Computed values

[LDA] orthorhombic SnGe8Pb3 [#25]: N(E) within ~0.4 eV of E_F = 0.140 states/eV per atom
[optB88-vdW] Na3LuBr6 [R3]: calculated E_gap = 4.35 eV
[vdW-DF3-opt1] rhombohedral Ni3AgAu2In6 [#148], +1.5% (0001) biaxial strain: N(E) within ~0.4 eV of E_F = 0.466 states/eV per atom
[GGA-PBEsol] orthorhombic TiTaNbAl9 [#42]: bulk resistivity at room temperature = 22.1 μΩ cm
[OFR2] trigonal Mg2Y2LuIn [#164], +1.5% (0001) biaxial strain: V/N = 26.2 A^3/atom
[HSE06] LiBa2AgP2 [P-6m2]: V/N = 25.8 A^3/atom
[LDA] monoclinic AlBN2 [#6], uniaxial strain ε = +2% along [100]: uniaxial tensile stress (negative in compression) = 3.296 GPa
[LDA] tetragonal CdSn3Te4 [#123]: ΔH_f = -0.24 eV per atom
[GGA-PBEsol] rhombohedral LaAlGa2O6 [#148]: minimum optical phonon frequency ω_min at the Γ point (imaginary modes negative) = 99.92 cm^-1, average ε_∞ = 3.809, polarization-averaged long-wavelength refractive index = 1.952, double refraction (n_e − n_o) = 0.050
[r²SCAN] tetragonal CuAl7 [#123] (remark: doubtful): N(E) within ~0.2 eV of E_F = 0.334 states/eV per atom
[HISS] trigonal Al2B2P3As [#156]: calculated E_gap = 1.00 eV
[GGA-PBEsol] orthorhombic Hf2NbAlC4 [#47]: N(E) within ~0.2 eV of E_F = 0.138 states/eV per atom, G_Hill = 169.4 GPa, E_VRH = 412.6 GPa, ν (Hill average) = 0.218, v_L (polycrystal) = 7.006 km s⁻¹, transverse sound velocity v_t of the polycrystalline aggregate = 4.208 km s⁻¹
[HSE06] CaLaPt4 [Immm]: N(E) within ~0.2 eV of E_F = 0.694 states/eV per atom
[GGA-PBEsol] Mg2ZrLi [P4/mmm]: N(E) within ~0.2 eV of E_F = 0.766 states/eV per atom, ⟨v_F⟩ = 4.130 10⁵ m/s, G_Hill = 20.92 GPa, E_VRH = 53.01 GPa, C11 = 60.37 GPa, C12 = 39.43 GPa
[HSE06] orthorhombic Hf2VTiN4 [#25]: N(E) within ~0.2 eV of E_F = 0.197 states/eV per atom, degree of spin polarisation around E_F = -24.28 %, maximum spin magnetic moment on a single atom = 1.997 Bohr magnetons
[r²SCAN] tetragonal Zr5Zn [#123]: N(E) within ~0.2 eV of E_F = 1.231 states/eV per atom
[HSE06] monoclinic Rb2ThSnS4 [#10]: ΔH_f = -1.48 eV per atom
[MACE-MPA-0 (machine-learned potential)] trigonal WTiSiC3 [#156]: C44 = 42.09 GPa, ν (Hill average) = 0.348, v_L (polycrystal) = 6.174 km s⁻¹, transverse sound velocity v_t of the polycrystalline aggregate = 2.984 km s⁻¹, Debye temperature from elastic constants = 436.8 K
[GGA-PBEsol] tetragonal MgTiIrPt [#119]: calculated E_gap = 0.00 eV
[r²SCAN] tetragonal LaOsGe3 [#107]: N(E) within ~0.2 eV of E_F = 0.372 states/eV per atom, Drude plasma energy ħω_p averaged over directions = 3.752 eV, free-carrier plasma energy in the ab plane = 3.251 eV, unscreened plasma frequency along c = 4.594 eV, directionally averaged resistivity–mean free path product = 19.66 10⁻¹⁶ Ω m², in-plane ρλ product = 25.72 10⁻¹⁶ Ω m²
[MS0] Na2TlInF6 [R3]: electron effective mass m* = 0.81 m0
[GGA-PBEsol] monoclinic KRbLaAsSe4 [#10]: electron effective mass m* = 0.26 m0
[r²SCAN] tetragonal Rb2TeBr4I2 [#87]: lattice parameter a = 7.789 Å, cell length c = 11.60 Å, density ρ = 4.116 g/cc, mean nearest-neighbour (NN) spacing = 2.978 Å
[HSE06] orthorhombic Zr3MoSi2 [#42]: ΔH_f = -0.70 eV per atom